Calculated properties

| crystal | system | functional | remark | N transfer energy from the film into the electrode [eV] |
|---|---|---|---|---|
| wurtzite-phase AlN(0001) film with top and bottom RuAl(110) electrodes shorted together | 8 cation planes thick, CsCl-type RuAl strained to fit the film, abrupt single-domain model, polarized from bottom to top, with one N moved from the film's outermost layer into the electrode at the top interface, one per 83 Å², neutral cell | spin-polarized r2SCAN+rVV10 on geometries relaxed without spin | not checked against measurements; the electrode is strained by up to 6.2%; an electrode reconstructed | 2.82 |